DFT results

CoCuAl [F-43m], Cd substituting for Cu, 1 in 16 by r²SCAN -> lattice parameter along the a axis 5.626 Å, mean distance between the dopant and its 8 nearest neighbours 2.664 Å, relative change in mean atomic volume 8.194 %
Pt5Au [P4/mmm] by r²SCAN -> lattice parameter along the a axis 2.810 Å, length of lattice vector c 11.89 Å, D_calc 20.75 g/cm3, mean nearest-neighbour distance 2.778 Å, shortest interatomic contact 2.769 Å
YbBO₃ [R-3c, no. 167] by r²SCAN -> lattice parameter along the a axis 4.903 Å, length of lattice vector c 16.10 Å
ScZrRuIn [P4mm, no. 99], Ti dopant on a Sc site (Ti_Sc), 1 in 8 by r²SCAN -> lattice parameter along the a axis 3.231 Å, length of lattice vector c 7.410 Å, mean distance between the dopant and its 13 nearest neighbours 3.001 Å, relative change in mean atomic volume -0.753 %